DFT results

Compound; Case; Theory; Al-N Wiberg bond order (bond to the leaving group); Intrinsic atomic orbital charge on the central Al [e]; Intrinsic atomic orbital charge on the leaving N [e]; Al-F Wiberg bond order (forming bond)
TS1 (AlCl2(H2O)-NHAl(OH)2(H2O) + HF, Al–N cleavage, AlN cluster model, aq.); "3 further explicit waters, etchant at 1 mol/L, a path on which the metal first binds the new group; at this point: Al-F forms and H transfer"; ωB97M-V/SMD//B3LYP-D4; 0.45; 1.22; -1.06; 0.18